CFe₂Zn (space group R3m, No. 160) by r2SCAN -> volume 10.5 A^3/atom
MgIn19 (space group P4/mmm) by r2SCAN -> volume 25.9 A^3/atom
Br₂F₈Mn (space group P1̄, No. 2) by r2SCAN+rVV10 -> volume 14.3 A^3/atom
PtTe5 (space group C2/m) by r2SCAN+rVV10 -> volume 28.8 A^3/atom